First-principles data

According to DFT (PBEsol), Ga₃B₂As₄Sb (Cm, #8) has a formation enthalpy of -0.03 eV atom⁻¹.

According to AM05, Au₂Si (Fm3̄m, #225) has a formation enthalpy of -0.05 eV atom⁻¹.

According to RPA@PBEsol, PdCo (Pm3̄m, #221) (remark: doubtful: it includes the strain energy of another functional's geometry) has a formation enthalpy of 0.03 eV atom⁻¹.

At the DFT (PBEsol) level, Zn₇S₅Se₂ (C2/m, #12) shows a formation enthalpy of -0.51 eV atom⁻¹.